First-principles data

With r2SCAN meta-GGA, we obtain for Rh2CuB [Cmcm] a nearest neighbours (Rh–B) of 2.14 Å and a nearest neighbours (Cu–B) of 2.37 Å. Calculations on FeIrAl2 [I4/mmm] with r2SCAN meta-GGA yield a nearest neighbours (Fe–Al) of 2.49 Å, a nearest neighbours (Fe–Fe) of 2.52 Å and a nearest neighbours (Ir–Al) of 2.55 Å. With r2SCAN meta-GGA, we obtain for Sc6As2PTe3 [C2/m] a nearest neighbours (Sc–P) of 2.60 Å, a nearest neighbours (Sc–As) of 2.70 Å and a nearest neighbours (Sc–Te) of 2.96 Å. Calculations on K2Tl(CO3)2 [C2/m] with r2SCAN meta-GGA yield a nearest neighbours (C–O) of 1.26 Å, a nearest neighbours (Tl–O) of 2.44 Å and a nearest neighbours (K–O) of 2.75 Å. Calculations on Ni3Zn2As [R-3m] with r2SCAN meta-GGA yield a nearest neighbours (Ni–As) of 2.28 Å and a nearest neighbours (Zn–Zn) of 2.59 Å. With r2SCAN meta-GGA, we obtain for Ce4US10 [I4/m] a nearest neighbours (U–S) of 2.81 Å and a nearest neighbours (Ce–S) of 2.84 Å. With r2SCAN meta-GGA, we obtain for HgP2 [P2_1/c] a nearest neighbours (P–P) of 2.19 Å and a nearest neighbours (Hg–P) of 2.49 Å. With r2SCAN meta-GGA, we obtain for Fe4Ni3Pt [Pmma] a nearest neighbours (Fe–Fe) of 2.47 Å, a nearest neighbours (Fe–Ni) of 2.53 Å and a nearest neighbours (Ni–Pt) of 2.57 Å. Calculations on La4Ag3Zn2 [P-3m1] with r2SCAN meta-GGA yield a nearest neighbours (Ag–Zn) of 2.74 Å, a nearest neighbours (La–La) of 3.07 Å, a nearest neighbours (La–Zn) of 3.18 Å and a nearest neighbours (La–Ag) of 3.21 Å. With r2SCAN meta-GGA, we obtain for MgPdPtAl [F-43m] a nearest neighbours (Mg–Pd) of 2.68 Å, a nearest neighbours (Pd–Al) of 2.68 Å and a nearest neighbours (Pt–Al) of 2.68 Å. Calculations on SrPtSn [P2_1/c] with r2SCAN meta-GGA yield a nearest neighbours (Pt–Sn) of 2.60 Å and a nearest neighbours (Sr–Pt) of 3.05 Å. With r2SCAN+rVV10, we obtain for ordered Mg0.5Hg0.5Se [P-4m2] a nearest neighbours (Mg–Se) of 2.56 Å and a nearest neighbours (Hg–Se) of 2.66 Å.